Simulation summary

crystal; space group; system; functional; net spin on the atom (in its Voronoi cell) [electrons]
4H-carborundum; P6₃mc; Nb_Si center, 4H polytype, charge -1, spin 1, on the quasi-cubic site of Si, about C3v symmetry, nucleus: Si with 4 C at 1.85 to 1.91 Å, 3.3 Å from the atom with the most spin, mean of 3 alike; PBEsol on HSE06 geometries; 0.019